Calculated properties

PBEsol run on CsKWO₂F₄ (Cm) finished: static dielectric constant = 10.7
AM05 run on wurtzite magnesium telluride (P6₃mc) finished: static dielectric constant = 7.9 [experiment: static permittivity = 6.1 (β, wurtzite)]